DFT results

We ran r²SCAN+rVV10 on GeSe (100) (Pnma) on a CdCN2 (11-20) (R-3m) substrate and found that its work of separation W_sep is 0.440 J/m^2, its d_min (film–substrate) is 2.59 Å and its interfacial dipole energy is -0.0871 eV.

When a Ga/a-HfO2 stack is calculated with r²SCAN with HSE06 band edges (remark: a learned potential made the glass; doubtful), the p-SBH is 3.98 eV.

We ran HSE06 + spin-orbit coupling on the interface of Ge0.75Si0.25 with Ge0.84375Si0.15625 on a (001) Si substrate and found that its conduction band discontinuity ΔE_c (positive if higher in Ge0.84375Si0.15625) is 0.0402 eV, its valence band discontinuity ΔE_v (positive if higher in Ge0.75Si0.25) is -0.0962 eV, its calculated band gap E_g of Ge0.75Si0.25 is 0.608 eV and its calculated band gap E_g of Ge0.84375Si0.15625 is 0.552 eV.

We ran r²SCAN+rVV10 with HSE06 band edges on the CoPt (001) (P4/mmm)/SnS2 (0001) (P-3m1) interface (remark: this method failed a lab check: a barrier's change between two metals on one substrate) and found that its n-SBH is 0.664 eV and its p-SBH is 1.62 eV.

We ran DFT-r2SCAN on LuFe4Ge2 (Pnnm) and found that its volume is 14.6 A^3/atom.

When P42/mmc PtS(101) on C2/c Rb2PaF7(001), fit 2 is calculated with r²SCAN+rVV10, the work of separation W_sep is 0.463 J/m^2, the d_min (film–substrate) is 2.20 Å and the interfacial dipole energy is 2.13 eV.

When P-6m2 WC(10-10) on Immm LiC(101) is calculated with r²SCAN+rVV10 with HSE06 band edges (remark: this method failed a lab check: a barrier's change between two metals on one substrate), the n-SBH is 3.09 eV and the p-SBH is 1.56 eV.

When ScPt2Si (Cmcm) is calculated with DFT-r2SCAN, the net magnetization is 0.00 Bohr magnetons per atom.

We ran r²SCAN+rVV10 with HSE06 band edges on a film of La2SiO5 (100) (P2_1/c) on Ba2OTe (001) (P4/nmm) and found that its valence band discontinuity ΔE_v (positive if higher in La2SiO5) is -2.55 eV and its conduction band discontinuity ΔE_c (positive if higher in La2SiO5) is 1.28 eV.

We ran DFT-r2SCAN on FeCoB2 (P2_1/m) and found that its ΔH_f is -0.24 eV/atom.

We ran r²SCAN+rVV10 with HSE06 band edges on the TaN (10-11) (P-6m2)/As2Te3 (100) (C2/m) interface, lattice match 2 (remark: this method failed a lab check: a barrier's change between two metals on one substrate) and found that its n-SBH is 0.546 eV and its p-SBH is 0.119 eV.

We ran r²SCAN+rVV10 with HSE06 band edges on a film of Ga2AsP (001) (P-4m2) [zincblende (100)] on Gd3BiO3 (100) (C2/m) (remark: 4f levels left out) and found that its valence band discontinuity ΔE_v (positive if higher in Ga2AsP) is -1.13 eV and its conduction band discontinuity ΔE_c (positive if higher in Ga2AsP) is 0.0124 eV.